DFT results

CaCuIn2 (Cmcm) by DFT-r2SCAN -> resistivity at 300 K of a square wire 8 nm wide in r2SCAN, with any correction for spin-orbit coupling 31.0 μΩ cm, Drude lifetime of the electrons at 300 K 16.0 fs, phonon-limited resistivity at 77 K by Ziman's formula in r2SCAN, with any correction for spin-orbit coupling 2.85 μΩ cm, plasma energy in r2SCAN 4.54 eV, rise of the phonon-limited resistivity with temperature at 300 K in r2SCAN, with any correction for spin-orbit coupling 0.349 % per K, ratio of the highest to the lowest resistivity by direction in r2SCAN, with any correction for spin-orbit coupling 1.30